Simulation summary

Calculations on hexagonal Hg₂SSe [P6₃mc] with DFT-PBEsol yield a volume of 27.3 A^3/atom.
Calculations on orthorhombic TiHfSi₂ [Pmc2₁] with PET-OMat-S (machine-learned potential) yield a volume of 16.1 A^3/atom.